formula	case	theory	remark	shortest bond length between an C atom of the adsorbate and an Rh atom of the surface [Å]	shortest bond length between an H atom of the adsorbate and an Rh atom of the surface [Å]	maximum change in C–H bond length upon adsorption [Å]
CH<sub>2</sub> adsorbed on the clean Rh(111) surface	coverage 1.01 per nm², intact	r2SCAN+rVV10	at best metastable, as a reacted form is lower in r2SCAN+rVV10	2.00	1.78	0.128